Calculated properties

* Cu3AgHg2Sn2S4Se4 (space group P1, no. 1): DFT (LDA) (remark: doubtful: it includes the strain energy of another functional's geometry) energy relative to the composition-weighted average of Cu2HgSnS2Se2 and Ag2HgSnS2Se2 in their P1 forms 2.337 meV atom⁻¹